DFT results

formula	space group	system	theory	remark	eQV_zz/h (⁶⁷Zn) [MHz]	∫(ρ↑ − ρ↓) dV over the atom's Voronoi cell [electrons]
wurtzite ZnO	P63mc	In on Zn's site next to a vacancy of Zn, charge 0, spin 1/2, about C1 symmetry, nucleus: Zn with 4 O at 1.93 to 2.00 Å, 2.0 Å from the atom with the most spin	DD-PBE0 on HSE06 geometries	-	17.4	0.005
monoclinic IGZO	No. 10	pair made of nitrogen incorporated on the oxygen sublattice and a zinc-on-gallium antisite (NO–ZnGa), Ga and Zn ordered in rows, charge +1, spin 1/2, on the O site with 2 Ga and 2 Zn at a mean 1.99 Å, about Cs symmetry, nucleus: Zn with 4 O at 1.91 to 2.01 Å, part of the defect, 3.16 Å from the atom with the most spin	PBEsol on HSE06 geometries	this charge is never the stable one	9.87	0.000